Calculated properties

According to HSE06, Ti4C2PSe (space group No. 187) has an elastic constant C33 of 392.1 GPa, an elastic constant C44 of 175.8 GPa, a Poisson's ratio (Hill average) of 0.201, a longitudinal speed of sound in a polycrystal of 8.570 km/s, a transverse speed of sound in a polycrystal of 5.243 km/s and an elastic Debye temperature of 738.1 K.